Simulation summary

## free pair of neutral vanadium and niobium atoms, lowest state found, a positive value means Nb is the positive end of the dipole
scalar-relativistic r²SCAN results
dipole moment function μ(R) at R = 0.6 Å: -5.48 D
dipole moment function μ(R) at R = 0.7 Å: -3.80 D
dipole moment function μ(R) at R = 0.8 Å: -1.25 D
dipole moment function μ(R) at R = 0.9 Å: 0.38 D
dipole moment function μ(R) at R = 1 Å: 0.73 D
dipole moment function μ(R) at R = 1.1 Å: 0.49 D

## pristine p(2×2)-reconstructed Si(100) with buckled dimers, intact adsorbed pyrrole, at a coverage of 0.85/nm²
r²SCAN on r²SCAN+rVV10 geometries results
E_vac(with adsorbate) − E_vac(without adsorbate): -0.62 eV

## gas-phase reaction SbCl2(NCO) → SbCl2 + NCO
ωB97M(2)//PBE0-D3(BJ) results
remark: not checked against measurements
bond dissociation enthalpy at 298 K: 333.2 kJ mol⁻¹

## amorphous SiO2 surface with an OH density of 4.1 nm⁻², etch step (*O)Si(OH)3 + H2O(g) → *OH + Si(OH)4(g) (H2O breaking the last Si-O back bond, with a neighbouring group of the surface as the proton's relay; once the site has reacted with 1 H2O), at one SiO₄ unit with initial-state Si–O distances of 1.61, 1.62, 1.63 and 1.64 Å, lateral cell area 1.45 nm²
transition-state theory on ωB97M-V//r²SCAN+rVV10 results
remark: r2SCAN+rVV10 missed its lab check on barriers; one patch of a glass that a learned potential made; one site of one small amorphous model; the products lie above the transition state; the surface is metastable, as it has a lower form
log10 of the rate in s⁻¹ at which a free site reacts over the barrier with the gas at 1 Torr, 25 °C: -11.3
log10 of the rate in s⁻¹ at which a free site reacts over the barrier with the gas at 1 Torr, 250 °C: -6.0
log10 of the rate in s⁻¹ at which a free site reacts over the barrier with the gas at 1 Torr, 600 °C: -3.1
log10 k_ads→TS (s⁻¹) at 25 °C, adsorbed state as reactant: -9.3
log10 k_ads→TS (s⁻¹) at 250 °C, adsorbed state as reactant: -0.3
log10 k_ads→TS (s⁻¹) at 600 °C, adsorbed state as reactant: 4.4

## Σ3 (111)[1-10] symmetric tilt grain boundary in fcc Au
r2SCAN results
remark: this method missed its lab check; sensitive to the k-points
specific grain boundary energy: 0.016 J m-2
excess volume per unit area: 0.02 Å

## amorphous In-Ga-Zn oxide (In:Ga:Zn = 3:1:2), O atom (neighbours Ga at 1.82 Å (which has 4 O), In at 2.11 Å (5 O), Zn at 2.18 Å (4 O), In at 2.22 Å (6 O); 1.58 Å from the defect) at an O vacancy (charge +2; the missing O was bonded to 1 In, 2 Ga and 1 Zn; nearest metals Zn at 2.0 Å, In at 2.1 Å, Ga at 2.2 Å, Ga at 2.3 Å and In at 3.7 Å), 1 eV broadening, energy scale calibrated to ZnO's measured peak
LAK with a full core hole on r²SCAN geometries results
remark: not checked against measurements; a learned potential made the glass; includes a lasting rearrangement of the glass
σ_peak (O K-edge absorption, 1st of 3 peaks): 1.05 Mb
cross section at the 2nd of 3 maxima in the O K-edge NEXAFS: 0.68 Mb
peak absorption cross section σ_peak at the oxygen K edge (3rd peak out of 3): 0.75 Mb

## the gas-phase dissociative electron attachment e⁻ + CBr3I → CBr3⁻ + I
PBE0-D3(BJ)//ωB97X-D3(BJ) results
remark: not checked against measurements
Eth (thermochemical, 0 K): -0.60 eV

## PtF6 adsorbed on Si-terminated PtSi(011) (axes b < a < c)
optB88-vdW//rev-vdW-DF2 results
remark: the same calculation in rev-vdW-DF2 missed its lab check; some starts fell apart, so it may be short-lived
adsorption energy E_ads (negative = bound): -6.62 eV
E_f [reference phases: Pt(s), HF(g), H2(g)]: 1.64 eV

## Sn-substituted SiGe (F-43m, 3.7% Sn occupancy on the Ge site, 8.7×10²⁰ cm⁻³), neutral dopants arranged periodically in an ordered alloy, fixed undoped r2SCAN cell, without spin-orbit interaction
HSE06 on r²SCAN geometries results
remark: not checked against measurements
CB velocity ratio (doped/undoped, corrected for zone folding, at the EF expected for 1 e⁻ per dopant): 1
unfolded conduction band (CB) weight at the Fermi level for an electron density equal to the dopant density: 99 %
Sn character of the CB (at EF for 1 e⁻ per dopant): 2.1 %
contribution of the replaced host atom to the conduction band before doping, at the Fermi level for one electron per dopant: 2.0 %

## gas-phase dissociation SiPh → Si + Ph
CCSD(T)//ωB97X-D3(BJ) results
remark: not checked against measurements
BDE at 0 K: 3.54 eV

## TiN (space group Fm-3m), free-standing 0.83 nm diameter [100] nanowire, 24 atoms per repeat, as Ti12N12
RPBE on rescaled r²SCAN geometries results
N(EF): 0.370 states/(eV atom)

## H-decorated O vacancy near the interface of amorphous HfO2 on amorphous InGa3Zn2O8, depth in a-InGa3Zn2O8 = 1.4 Å, relative to interface 1
r2SCAN results
remark: one site in one model; includes a wider rearrangement of the stack; the passivant doesn't stay bonded at the defect; not checked against measurements
energy released on binding a free H atom, with the defect in charge state +1 both before and after: 3.20 eV

## clean TiC(100) surface with an adsorbed W_4 cluster, lowest-lying isomer found, unreacted with the support
PBEsol results
remark: the same calculation in r2SCAN+rVV10 missed its lab check
−E_form per atom of the adsorbed cluster, relative to isolated adatoms (positive = stable): 1.25 eV
energy per metal atom referenced to the bulk phase of the metal: 1.98 eV
E_bind per atom, free-atom reference (positive = stable): 7.16 eV
fragmentation energy into adsorbed clusters of 2 and 2 atoms: 4.14 eV

## InGaZnO4 with an amorphous structure, O atom (bonded to 1 In, 1 Ga and 1 Zn; 3.18 Å from the defect) at an O vacancy holding one H (charge +1; as H on metal; the missing O was bonded to 2 Ga and 1 Zn; nearest metals Ga at 1.9 Å, Zn at 2.4 Å, Ga at 2.9 Å, Ga at 3.0 Å and In at 3.5 Å)
r2SCAN results
remark: not checked against measurements; a learned potential made the glass; without the cell's charged background, about 0.2 eV higher per unit of positive charge; with the core hole its sign may differ
initial-state contribution to the O 1s binding energy shift from the average over O atoms in the defect-free film: 0.34 eV
initial-state oxygen 1s core-electron binding energy minus that of the same atom without the defect: 0.14 eV

## TiO2/HfO2 superlattice (rutile phase, (001) stacking), 2 cation layers alternating with 1, no applied stress, P21/c space group
HSE06 on r²SCAN+rVV10 geometries results
remark: not checked against measurements; the rutile cell can't hold a distortion that may lower it; functionals give different space groups
computed E_gap: 3.80 eV

## elementary step Al(CH3)2BrCl* → Al(CH3)2Cl* + Br* on the Al-terminated (110) surface of γ-TiAl
harmonic transition-state theory on optB88-vdW//rev-vdW-DF2 results
remark: the same calculation in rev-vdW-DF2 missed its lab check on barriers
log10 of the rate constant of the forward reaction in s⁻¹ at 200 °C: 7.0
log10 of the rate constant of the forward reaction in s⁻¹ at 300 °C: 8.0
log10 of the rate constant of the forward reaction in s⁻¹ at 400 °C: 8.7
log₁₀(k_−1/s⁻¹), reverse step, per site with θ = 1 for each reacting adsorbate, T = 300 °C: 8.7

## decomposition of surface-bound CO2 to surface-bound CO and oxygen adatom on Ru(10-11)
r²SCAN+rVV10//rev-vdW-DF2 results
remark: not checked against measurements
reaction energy at infinite separation of the adsorbed species: -1.24 eV

## NiCl2 (10-14) with one NiCl2 unit added, reaction Ni* + 2 Cl* + PMe3(g) → NiCl2(PMe3)(g) at the added Ni atom (originally bonded to 4 Cl), 1.44 nm² surface cell
rev-vdW-DF2//r²SCAN+rVV10 results
remark: not checked against measurements; a structure isn't fully relaxed; another spin state is close in energy
overall reaction energy, normalized per atom removed: -0.89 eV

## ligand redistribution MoOF4(g) + AlH(CH3)2(g) → MoH(O)F3(g) + Al(CH3)2F(g)
PBE0-D3(BJ)//ωB97X-D3(BJ) (ωB97X-V for some structures) results
remark: not checked against measurements
enthalpy of the singlet transition state for step 2 of 2 relative to the separated reactants at 298 K: -91.5 kJ mol⁻¹

## a-In–Ga–Zn–O with cation ratio In:Ga:Zn = 2:1:3, In atom (with a share of the trapped electrons; neighbours O at 2.13, 2.14 and 2.25 Å; nearest metal In at 2.82 Å; 4.56 Å from the defect) at interstitial H (charge -1; as a hydroxyl; nearest metals Zn at 2.4 Å, Ga at 2.5 Å, In at 2.7 Å, In at 2.7 Å and In at 2.7 Å)
LAK on r²SCAN geometries results
remark: such values missed their lab check, which had only other elements; a learned potential made the glass; metals trap two of the electrons, and in HSE06 such forms are almost never as stable as charge +1; includes a lasting rearrangement of the glass; the sign means little, as η is near 1
¹¹⁵In quadrupole coupling C_Q (eQV_zz/h): -302 MHz
asymmetry parameter of the nuclear quadrupole interaction: 0.88

## the gas-phase dissociative ionization e⁻ + SnMeI → SnI⁺ + CH3 + 2 e⁻
r²SCAN-D4//ωB97X-D3(BJ) results
remark: not checked against measurements
Eth (thermochemical, 0 K): 9.15 eV

## amorphous HfO2 between TiN(001) electrodes, O atom (bonded to 3 Hf at 2.15 to 2.21 Å and 1 Ti at 2.21 Å; 2.2 Å into the amorphous HfO2 from the electrode's outer plane) in a stack
PBEsol ΔSCF on r²SCAN geometries results
remark: atoms' shifts narrowly missed their lab check; one small model of the interface; the stack has a lower, rebuilt form; the shift's zero is unsure by a few tenths of an eV
O 1s binding energy shift relative to the average in amorphous HfO2 at 3 to 5.5 Å from the metal: 0.13 eV
O 1s binding energy shift due to initial-state effects, relative to the mean over O atoms in the amorphous HfO2 lying 3 to 5.5 Å from the metal: 0.38 eV
screening contribution to the O 1s binding energy shift relative to the average at 3–5.5 Å from the metal in amorphous HfO2: -0.25 eV

## gas-phase ion-pair formation e⁻ + SiF2(NEtMe) → SiF2⁻ + NEtMe⁺ (rearranged) + e⁻
ωB97M-V//ωB97X-D3(BJ) results
remark: not checked against measurements
Eth (thermochemical, 0 K): 6.82 eV

## gallium-doped Hf0.5Zr0.5O2 in the polar Pca2_1 phase, Ga on 6.25% of cation sites with compensating V_O on 1.56% of O sites, (111) film, +2% biaxial strain, Hf15Zr15Ga2O63 SQS cell, single domain, axis 1 = long axis, axis 3 ∥ P (fluorite reference)
LDA results
remark: not checked against measurements
elastic stiffness coefficient c11 (Voigt notation): 317 GPa
elastic stiffness coefficient c22 (Voigt notation): 370 GPa
elastic stiffness coefficient c33 (Voigt notation): 382 GPa
elastic stiffness coefficient c23 (Voigt notation): 125 GPa
elastic stiffness coefficient c13 (Voigt notation): 97 GPa
elastic stiffness coefficient c12 (Voigt notation): 119 GPa

## bare NiAl (110) substrate, surface Al atom (bonded to 6 Ni and 4 Al, and to Mo of the adsorbate; 0.1 Å above the adsorbate-free surface's top heavy atom; one of 2 alike) beside reacted Mo(CO)6 (split into C5MoO5 (on Al and Ni) and CO (on Ni)), at a coverage of 1.08/nm²
PBEsol ΔSCF on r²SCAN+rVV10 geometries results
remark: its lab check passed, but had no case like this; its calibration, in a metal, may not carry over; other products may be lower
Al 2p3/2 binding energy (referenced to the Fermi level, calibrated to one measured line): 72.55 eV

## Si-doped wurtzite AlN with Si on 6.25% of cation sites and charge-compensating vacancies on 2.08% of cation sites, (0001) thin film under 0% biaxial strain, one quasirandom Al44Si3N48 supercell
r²SCAN+rVV10 results
effective coordination number around Al: 4.0
mean Al bond length: 1.885 Å
effective coordination number around Si: 3.9
mean Si bond length: 1.764 Å
effective coordination number around N: 3.9
mean N bond length: 1.875 Å

## bare Mo(110) versus bare amorphous Al2O3, initial uptake of MoO2Cl2 after the inhibitor (dimethylamino)trimethylsilane (100 Pa; a full layer wherever it stays), precursor at 10 Pa
transition-state theory on rev-vdW-DF2//r²SCAN+rVV10 (no better than guessing on published processes) results
remark: this method missed its lab check on sticking probabilities; first steps on ideal surfaces, not a film's selectivity; one patch of a glass that a learned potential made; the limits are for a further step that takes 1 s or no time; this approach missed its lab check on selectivity; uptake on Mo(110) may be too high
lower limit of log10 of the uptake rate on Mo(110) over that on bare Al2O3 (250 °C): 4.1
lower limit of log10 of the uptake rate on Mo(110) over that on bare Al2O3 (400 °C): 4.5
upper limit of log10 of the uptake rate on Mo(110) over that on bare Al2O3 (250 °C): 10.1
upper limit of log10 of the uptake rate on Mo(110) over that on bare Al2O3 (400 °C): 12.1

## initially bare Pt(110), after adsorbing 18.4 Cl per nm², removal of one surface atom as PtCl2(g), 0.87 nm² cell
RPBE//r²SCAN+rVV10 results
remark: not checked against measurements; a rebuilt layer, which a real surface needn't reach; an upper bound
E_removal (easiest site found, any ligands from the surface): 2.09 eV

## gas-phase ion-pair process e⁻ + Mn(O2CH)2 → Mn(O2CH)⁺ + O2CH⁻ + e⁻
B2GP-PLYP-D3(BJ)//ωB97X-D3(BJ) results
remark: not checked against measurements
Eth (thermochemical, 0 K): 8.75 eV

## Nd-doped monoclinic HfO2 (P21/c) with Nd on 18.8% of cation sites and charge-compensating vacancies on 4.69% of O sites, 0 GPa, Hf26Nd6O61 quasirandom supercell, single configuration
HSE06 on r²SCAN+rVV10 geometries results
remark: not checked against measurements; 4f levels left out
computed E_gap (counting any defect levels): 5.56 eV

## amorphous In-Ga-Zn oxide (In:Ga:Zn = 1:3:6), O atom (bonded to 3 Zn at 1.85 to 1.94 Å), defect-free, quenched sample 3
r2SCAN results
remark: such values missed their lab check; a learned potential made the glass
electric quadrupole coupling constant C_Q of the O-17 nucleus: 4.72 MHz
asymmetry parameter of the nuclear quadrupole interaction: 0.29

## gas-phase reaction Zr(SiH3)Cl3 → Zr(SiH3)Cl2 + Cl
a collision-limit estimate on r²SCAN-D4//PBE0-D3(BJ) results
remark: not checked against measurements
log10 of the upper-bound first-order rate constant (s⁻¹) in the high-pressure limit at 200 °C: -37.8
log10 of the upper-bound first-order rate constant (s⁻¹) in the high-pressure limit at 300 °C: -28.1
log10 of the upper-bound first-order rate constant (s⁻¹) in the high-pressure limit at 400 °C: -21.3